{"formula": "HfSSe", "sg": "#156", "case": "neutral hafnium vacancy defect (Vac_Hf) (site 5 of 5), supercell size: 45 atoms, reference: pure elements", "xc": "r2SCAN+D3(BJ)", "E_form [eV]": 7.90}
{"formula": "WNaCs2F6", "sg": "#225", "case": "neutral fluorine vacancy defect (Vac_F), supercell size: 30 atoms, reference: pure elements", "xc": "rev-vdW-DF2", "remark": "doubtful: it includes the strain energy of another functional's geometry", "E_form [eV]": 5.90}
{"formula": "GaIn3Te4", "sg": "#65", "case": "neutral indium vacancy defect (Vac_In) (site 1 of 2), supercell size: 32 atoms, reference: pure elements", "xc": "r2SCAN+SOC", "remark": "doubtful: it includes the strain energy of another functional's geometry", "E_form [eV]": 0.25}
{"formula": "Cu6InSi", "sg": "Pmm2", "case": "neutral H interstitial, 32-atom cell, from the pure elements", "xc": "r2SCAN+D3(BJ)-ATM", "E_form [eV]": 0.76}
{"formula": "La3Cu4P4O2", "sg": "I4/mmm", "case": "neutral P vacancy (5-fold site), 26-atom cell, from the pure elements", "xc": "DFT-HSE06", "remark": "doubtful: it includes the strain energy of another functional's geometry", "E_form [eV]": 1.26}
{"formula": "Al3ZnY2", "sg": "#69", "case": "neutral zinc vacancy defect (Vac_Zn), supercell size: 36 atoms, reference: pure elements", "xc": "MACE-MPA-0 (machine-learned potential)", "E_form [eV]": 1.64}
{"formula": "Ga4Au3PdY2", "sg": "#115", "case": "neutral interstitial palladium (Pd_i), supercell size: 30 atoms, reference: pure elements", "xc": "PET-MAD-S 1.6 (machine-learned potential)", "E_form [eV]": 0.95}
{"formula": "WV3", "sg": "#225", "case": "neutral vanadium vacancy defect (Va_V) (next to 4 V and 4 W), 32-atom simulation cell, W-rich chemical potentials", "xc": "DFT-HSE06", "remark": "doubtful: it includes the strain energy of another functional's geometry", "E_form [eV]": 3.09}